Simulation summary

We ran r2SCAN+rVV10//rev-vdW-DF2 on the splitting of surface-bound SiH3Cl into adsorbed SiH3 and one chlorine adatom on the silicon-terminated (112) face of tetragonal MoSi2 precovered with 5.6 iodine atoms per square nanometer (in-plane cell area 1.24 nm²) (remark: the same calculation in rev-vdW-DF2 missed its lab check on clean surfaces' barriers; the barrier may be too high, as the path starts above the reactants' lowest state; the surface itself rearranges; the layer rearranges into a higher form than its reference, and a lower one may exist; the search may have missed a lower arrangement of the layer) and found that its energy of the activated complex relative to the reactant in the gas phase is 1.35 eV.